When a sheet of Ga6Te5Se is calculated with DFT-r2SCAN (remark: doubtful: it includes the strain energy of another functional's geometry), the enthalpy of mixing from the two-dimensional end members GaSe and GaTe of the same structure type is 5.854 meV atom⁻¹.